HfZrO4 in Pc, W on Hf's site next to a vacancy of O, polar orthorhombic phase, Hf and Zr in alternate (001) planes, charge +1, spin 1/2, on the O site with 2 Hf and 2 Zr at a mean 2.19 Å, about C1 symmetry, nucleus: Zr with 7 O at 2.02 to 2.27 Å, 3.44 Å from the atom with the most spin | HSE06 hybrid DFT (remark: hardly checked against measurements for such a metal; the isotropic part is numerically unsure by about 3 MHz; the isotropic part lacks core polarization) | a_iso(⁹¹Zr): -6.14 MHz